Relaxed structures from a DFT study of As on O's site in Ta2O5 (C2/c)

They can include metastable forms and reference structures, such as a clean host or a free molecule. Learned potentials proposed many of the starting structures, and made any amorphous part.

A periodic cell (AsO49Ta20, charge +7), relaxed in r2SCAN with forces of up to 0.52 eV/Å left:
70
Lattice="6.4114 -7.3006 0.0282 -7.7548 -2.4335 5.341 -5.068 -7.3006 -5.3974" pbc="T T T"
Ta -0.7 -13.366 -4.182
Ta -3.731 -11.061 -4.111
O -5.387 -6.887 -4.105
Ta -3.661 -6.156 -3.927
O -1.756 -14.971 -3.377
O -1.693 -10.123 -3.406
O -4.241 -9.52 -3.004
O 2.058 -11.918 -2.851
O -7.248 -10.032 -2.593
O -0.753 -12.524 -2.52
O -0.737 -7.63 -2.538
O -3.283 -11.842 -2.056
O 3.152 -9.319 -2.119
O -3.255 -6.995 -2.077
Ta -1.615 -10.989 -1.707
Ta -1.394 -6.166 -1.459
Ta 2.374 -10.836 -1.424
Ta -4.25 -8.587 -1.423
Ta -7.739 -8.482 -1.435
O -5.998 -7.799 -1.415
O -6.023 -12.603 -1.304
O 0.346 -5.423 -1.303
Ta 2.048 -6.303 -1.15
Ta -4.287 -13.396 -1.128
O 0.393 -10.626 -1.003
O -8.847 -11.825 -0.751
O -2.391 -14.221 -0.7
O -2.418 -9.437 -0.717
O 3.969 -6.975 -0.66
O -2.668 -4.663 -0.685
O -4.947 -10.035 -0.303
O 1.455 -2.802 -0.282
O -4.936 -14.897 -0.155
O 1.434 -7.815 -0.179
O -7.803 -9.46 0.132
O -1.79 -2.265 0.068
O -7.805 -14.296 0.155
O -1.389 -7.083 0.158
O -1.219 -11.736 0.314
O -3.811 -12.462 0.628
O -10.362 -10.119 0.583
O -3.951 -7.679 0.623
O 2.434 -5.312 0.7
O -4.354 -3.078 0.659
As 0.242 -10.902 0.8
Ta -8.388 -10.973 1.191
Ta -2.171 -8.494 1.221
O -6.682 -6.771 1.227
Ta -4.926 -10.846 1.331
Ta -8.534 -6.181 1.276
O -0.427 -4.431 1.269
Ta -2.18 -3.739 1.278
O -6.662 -11.7 1.374
O -0.298 -9.371 1.401
Ta 1.539 -8.282 1.654
Ta -4.906 -6.47 1.769
O -3.083 -10.092 2.004
O -9.524 -7.666 1.991
O -3.265 -5.287 2.008
O -5.759 -4.543 2.206
O -5.585 -9.37 2.433
O 0.671 -6.919 2.517
O -2.167 -7.549 2.804
O -8.527 -5.181 2.826
O -4.655 -2.089 3.308
O -4.695 -7.006 3.5
Ta -2.733 -10.935 3.925
O -0.957 -10.284 4.045
Ta -2.669 -6.033 3.98
Ta -5.586 -3.591 4.232

A periodic cell (AsO49Ta20, charge +7), relaxed in HSE06 with forces of up to 0.18 eV/Å left:
70
Lattice="6.4114 -7.3006 0.0282 -7.7548 -2.4335 5.341 -5.068 -7.3006 -5.3974" pbc="T T T"
Ta -0.739 -13.445 -4.217
O 1.089 -13.941 -4.055
Ta -3.468 -6.283 -4.106
Ta -3.555 -10.961 -3.995
O -1.749 -14.952 -3.409
O -1.683 -10.132 -3.434
O -4.198 -9.433 -2.868
O -7.023 -10.038 -2.621
O -0.855 -7.574 -2.627
O -0.6 -12.585 -2.375
O -3.163 -11.771 -2.05
O 3.127 -9.475 -2.062
O -3.341 -6.861 -2.122
Ta -1.465 -10.689 -1.563
Ta -7.931 -8.73 -1.619
O 0.4 -10.279 -1.466
Ta -1.477 -6.131 -1.458
O 0.295 -5.365 -1.458
O -6.112 -7.605 -1.414
Ta -4.267 -13.243 -1.257
O -6.009 -12.601 -1.345
Ta -4.286 -8.489 -1.306
Ta 2.026 -6.056 -1.213
Ta 2.174 -10.73 -0.981
O -2.054 -14.16 -0.769
O -8.833 -11.809 -0.774
As -6.733 -6.012 -0.801
O -2.44 -9.312 -0.706
O -2.573 -4.545 -0.679
O 4.012 -6.948 -0.626
O -5.128 -5.291 -0.445
O -4.96 -9.929 -0.201
O 1.435 -7.558 -0.167
O 1.486 -2.776 -0.216
O -4.707 -14.776 -0.128
O -1.27 -11.945 -0.05
O -7.837 -9.441 0.082
O -1.447 -7.001 0.135
O -1.477 -2.206 0.079
O -7.834 -14.273 0.164
O -10.339 -10.161 0.521
O -3.788 -12.417 0.634
O -3.932 -7.61 0.612
O 2.516 -5.217 0.679
O -4.032 -2.752 0.678
O -6.701 -6.628 0.965
Ta -8.386 -10.954 1.136
Ta -1.942 -3.708 1.171
O -6.661 -11.659 1.281
O -0.343 -9.18 1.344
Ta -2.098 -8.475 1.291
Ta -8.656 -6.067 1.325
O -0.241 -4.421 1.317
Ta -4.94 -10.833 1.422
Ta 1.362 -8.373 1.486
Ta -4.775 -6.121 1.56
O -3.113 -5.185 1.934
O -3.093 -10.062 2.021
O -9.687 -7.546 2.011
O -5.643 -4.562 2.369
O -5.599 -9.434 2.537
O 0.806 -6.938 2.576
O -2.129 -7.516 2.847
O -8.427 -5.109 2.809
O -4.66 -6.929 3.296
O -4.615 -2.09 3.311
Ta -2.717 -10.877 3.918
Ta -2.69 -6.05 4.001
Ta -5.651 -3.766 4.009
O -0.967 -10.232 4.072

A periodic cell (AsO49Ta20, charge +6, net moment 1 μB), relaxed in HSE06 with forces of up to 0.31 eV/Å left:
70
Lattice="6.4114 -7.3006 0.0282 -7.7548 -2.4335 5.341 -5.068 -7.3006 -5.3974" pbc="T T T"
Ta -0.741 -13.433 -4.226
O -5.331 -6.645 -4.061
Ta -3.476 -6.287 -4.101
Ta -3.555 -10.957 -4.005
O -1.754 -14.94 -3.404
O -1.699 -10.106 -3.443
O -4.199 -9.439 -2.889
O -7.072 -10.066 -2.618
O -0.856 -7.567 -2.628
O -0.651 -12.491 -2.476
O 3.139 -9.461 -2.054
O -3.352 -6.854 -2.112
O -3.175 -11.767 -2.047
Ta -1.464 -10.7 -1.564
Ta -7.925 -8.712 -1.597
O 0.413 -10.295 -1.455
O -6.095 -7.758 -1.452
Ta -1.471 -6.124 -1.458
O 0.301 -5.368 -1.456
O -6.005 -12.613 -1.347
Ta -4.284 -8.509 -1.316
Ta -4.254 -13.258 -1.245
Ta 2.047 -6.046 -1.233
Ta 2.191 -10.712 -0.957
O -2.169 -14.195 -0.752
O -8.83 -11.804 -0.768
As -6.709 -5.983 -0.843
O -2.428 -9.308 -0.714
O 4.002 -6.946 -0.65
O -2.541 -4.522 -0.692
O -5.036 -5.236 -0.361
O -4.93 -9.967 -0.201
O 1.446 -7.547 -0.166
O 1.486 -2.769 -0.221
O -4.771 -14.779 -0.111
O -1.307 -11.911 -0.034
O -7.831 -14.281 0.131
O -7.832 -9.446 0.091
O -1.454 -6.997 0.13
O -1.472 -2.198 0.094
O -10.338 -10.154 0.524
O -3.802 -12.433 0.646
O -3.939 -7.625 0.616
O 2.513 -5.212 0.666
O -4.014 -2.734 0.694
Ta -8.386 -10.962 1.14
O -6.699 -6.634 1.059
Ta -1.944 -3.723 1.189
O -6.661 -11.664 1.296
O -0.335 -9.174 1.332
Ta -2.098 -8.485 1.282
Ta -8.636 -6.078 1.317
O -0.237 -4.426 1.318
Ta -4.93 -10.849 1.421
Ta 1.369 -8.358 1.487
Ta -4.807 -6.125 1.532
O -3.101 -5.193 1.941
O -3.088 -10.064 2.016
O -9.691 -7.551 2.005
O -5.627 -4.556 2.38
O -5.598 -9.432 2.524
O 0.793 -6.934 2.575
O -2.11 -7.523 2.833
O -8.442 -5.109 2.805
O -4.632 -6.928 3.308
O -4.623 -2.086 3.309
Ta -2.718 -10.887 3.931
Ta -2.694 -6.047 3.972
Ta -5.641 -3.747 4.008
O -0.967 -10.234 4.071

A periodic cell (AsO49Ta20, charge +7), relaxed in DD-RSH-CAM with forces of up to 0.24 eV/Å left:
70
Lattice="6.4114 -7.3006 0.0282 -7.7548 -2.4335 5.341 -5.068 -7.3006 -5.3974" pbc="T T T"
Ta -0.739 -13.44 -4.217
O 1.096 -13.904 -4.059
Ta -3.458 -6.282 -4.109
Ta -3.551 -10.954 -3.982
O -1.745 -14.944 -3.404
O -1.68 -10.13 -3.421
O -4.187 -9.439 -2.843
O -7.04 -10.025 -2.643
O -0.869 -7.558 -2.65
O -0.603 -12.604 -2.367
O -3.162 -11.779 -2.055
O 3.118 -9.485 -2.067
O -3.335 -6.869 -2.132
Ta -1.47 -10.697 -1.56
Ta -7.93 -8.724 -1.626
O 0.39 -10.299 -1.462
Ta -1.478 -6.134 -1.467
O -6.11 -7.607 -1.405
O 0.297 -5.396 -1.447
Ta -4.269 -13.246 -1.254
O -6.014 -12.633 -1.344
Ta -4.282 -8.488 -1.297
Ta 2.027 -6.058 -1.202
Ta 2.166 -10.733 -0.98
O -2.036 -14.165 -0.768
O -8.833 -11.821 -0.766
As -6.729 -6.02 -0.8
O -2.44 -9.324 -0.696
O -2.584 -4.553 -0.673
O 4.022 -6.959 -0.609
O -5.141 -5.298 -0.437
O -4.949 -9.912 -0.179
O 1.507 -2.763 -0.19
O -4.684 -14.768 -0.117
O -1.269 -11.965 -0.07
O 1.453 -7.545 -0.146
O -7.851 -14.283 0.143
O -7.85 -9.457 0.057
O -1.464 -7.012 0.111
O -1.495 -2.223 0.057
O -10.338 -10.152 0.512
O -3.786 -12.411 0.625
O -3.929 -7.602 0.605
O 2.52 -5.207 0.677
O -4.041 -2.749 0.668
O -6.701 -6.606 0.953
Ta -8.389 -10.95 1.129
Ta -1.943 -3.706 1.164
O -6.661 -11.622 1.28
Ta -2.101 -8.469 1.282
Ta -8.658 -6.062 1.312
O -0.239 -4.388 1.319
Ta -4.937 -10.824 1.432
O -0.343 -9.143 1.352
Ta 1.369 -8.369 1.493
Ta -4.778 -6.118 1.559
O -3.121 -5.179 1.933
O -3.093 -10.054 2.029
O -9.684 -7.54 2.015
O -5.634 -4.576 2.395
O -5.581 -9.445 2.561
O 0.825 -6.944 2.592
O -2.146 -7.504 2.825
O -8.446 -5.104 2.788
O -4.664 -6.935 3.283
O -4.607 -2.096 3.3
Ta -2.72 -10.882 3.915
Ta -2.697 -6.057 3.991
Ta -5.646 -3.767 4.021
O -0.969 -10.27 4.071

A periodic cell (AsO49Ta20, charge +6, net moment 1 μB), relaxed in DD-RSH-CAM with forces of up to 0.20 eV/Å left:
70
Lattice="6.4114 -7.3006 0.0282 -7.7548 -2.4335 5.341 -5.068 -7.3006 -5.3974" pbc="T T T"
Ta -0.741 -13.425 -4.223
Ta -3.47 -6.281 -4.098
O 1.084 -13.912 -4.032
Ta -3.552 -10.952 -3.995
O -1.75 -14.929 -3.395
O -1.696 -10.101 -3.436
O -4.186 -9.447 -2.868
O -0.87 -7.554 -2.652
O -7.094 -10.057 -2.645
O -0.653 -12.501 -2.468
O -3.173 -11.774 -2.052
O 3.133 -9.468 -2.058
O -3.348 -6.863 -2.121
Ta -1.469 -10.703 -1.575
Ta -7.918 -8.705 -1.606
O 0.403 -10.308 -1.452
Ta -1.475 -6.128 -1.469
O -6.092 -7.775 -1.438
O 0.302 -5.401 -1.447
O -6.006 -12.644 -1.345
Ta -4.286 -8.509 -1.309
Ta -4.252 -13.261 -1.239
Ta 2.048 -6.051 -1.22
Ta 2.183 -10.716 -0.961
O -8.828 -11.815 -0.762
As -6.704 -5.969 -0.824
O -2.159 -14.201 -0.747
O -2.428 -9.325 -0.704
O -2.556 -4.533 -0.685
O 4.011 -6.957 -0.633
O -5.057 -5.238 -0.352
O -4.914 -9.956 -0.179
O 1.508 -2.756 -0.197
O -4.752 -14.771 -0.099
O -1.297 -11.933 -0.06
O 1.464 -7.536 -0.142
O -7.847 -14.292 0.111
O -7.846 -9.46 0.066
O -1.471 -7.009 0.105
O -1.49 -2.215 0.07
O -10.338 -10.142 0.514
O -3.795 -12.425 0.637
O -3.936 -7.617 0.609
O 2.515 -5.203 0.664
O -4.024 -2.729 0.682
O -6.699 -6.61 1.036
Ta -8.387 -10.957 1.13
Ta -1.945 -3.722 1.179
O -6.66 -11.629 1.295
O -0.336 -9.136 1.342
Ta -2.103 -8.479 1.275
Ta -8.643 -6.077 1.305
O -0.236 -4.396 1.317
Ta -4.925 -10.84 1.431
Ta 1.376 -8.355 1.5
Ta -4.803 -6.125 1.536
O -3.107 -5.189 1.94
O -3.088 -10.056 2.025
O -9.685 -7.547 2.009
O -5.617 -4.573 2.405
O -5.58 -9.444 2.549
O 0.812 -6.939 2.592
O -2.127 -7.51 2.812
O -8.461 -5.102 2.783
O -4.638 -6.936 3.298
O -4.615 -2.094 3.299
Ta -2.719 -10.89 3.926
Ta -2.698 -6.053 3.964
Ta -5.633 -3.749 4.018
O -0.966 -10.269 4.071

A periodic cell (AsO49Ta20, charge +5), relaxed in r2SCAN with forces of up to 0.26 eV/Å left:
70
Lattice="6.4114 -7.3006 0.0282 -7.7548 -2.4335 5.341 -5.068 -7.3006 -5.3974" pbc="T T T"
Ta -0.68 -13.42 -4.132
Ta -3.574 -10.918 -3.954
O -5.354 -6.821 -4.036
Ta -3.598 -6.023 -4.03
O -1.774 -14.933 -3.394
O -1.774 -10.054 -3.393
O -4.354 -9.454 -2.913
O 2.084 -11.865 -2.842
O -0.752 -12.428 -2.572
O -7.084 -9.889 -2.604
O -0.771 -7.532 -2.586
O 3.11 -9.27 -2.082
O -3.264 -6.909 -2.088
O -3.273 -11.806 -2.046
Ta -1.376 -10.952 -1.473
Ta -7.783 -8.428 -1.462
Ta -1.414 -6.043 -1.483
Ta -4.29 -13.349 -1.369
O -6.093 -12.627 -1.384
Ta 2.266 -10.784 -1.397
Ta -4.166 -8.435 -1.409
O 0.416 -10.346 -1.258
O 0.347 -5.364 -1.299
O -5.992 -7.737 -1.191
Ta 2.052 -6.164 -0.975
O -2.488 -14.215 -0.754
O -8.884 -11.818 -0.737
O -2.491 -9.397 -0.738
O 3.959 -6.932 -0.666
O -2.583 -4.542 -0.681
O -4.979 -14.827 -0.235
O 1.5 -7.796 -0.167
O 1.434 -2.703 -0.169
O -7.911 -14.338 0.036
O -1.574 -2.123 0.045
O -1.427 -11.867 0.133
O -5.063 -9.667 0.1
O -7.799 -9.424 0.114
O -1.369 -7.039 0.075
O -3.816 -7.538 0.534
O -3.984 -12.469 0.566
O -10.331 -10.032 0.619
O 2.437 -5.236 0.69
O -4.123 -3.062 0.742
Ta -8.491 -10.947 1.192
Ta -2.017 -8.502 1.175
Ta -8.583 -6.016 1.18
As -4.737 -4.817 1.163
Ta -1.931 -3.555 1.233
O -6.733 -11.714 1.282
O -6.91 -6.865 1.254
O -0.271 -4.397 1.327
Ta -4.974 -11.06 1.37
O -0.311 -9.295 1.379
Ta -5.445 -7.984 1.398
Ta 1.423 -8.526 1.574
O -3.181 -9.981 1.998
O -9.581 -7.575 1.954
O -3.157 -5.037 2.013
O 0.696 -6.994 2.434
O -5.815 -9.504 2.535
O -5.716 -4.453 2.512
O -2.139 -7.5 2.734
O -8.574 -5.05 2.759
O -4.788 -7.255 3.073
O -4.569 -2.074 3.351
Ta -2.684 -10.791 3.857
Ta -2.745 -6.057 3.88
O -0.962 -10.128 4.089
Ta -5.608 -3.6 4.213
